BiGe2SbTe5 (R3m), point defect F(i) (q = 0), 36-atom cell, from the pure elements | DFT (LDA) (remark: doubtful: it includes the strain energy of another functional's geometry) | formation enthalpy: -2.3 eV
beta-Sn(001), 4.0 Å film | DFT-r2SCAN (remark: doubtful) | DOS within ~0.2 eV of E_F: 0.590 states/eV per atom
AlCo (P4/mmm), point defect Zn(Al), under -0.5% of biaxial strain in the (001) plane, 1 in 16 | DFT-PBE | a-axis lattice constant: 2.837 Å | lattice parameter c: 2.865 Å | avg. dopant–NN distance (8 neighbors): 2.483 Å | change in cell volume per atom: 0.019 %
NbS2Se2Sn (Cm), freestanding sheet, 2 layers | PW91 | WF: 5.6 eV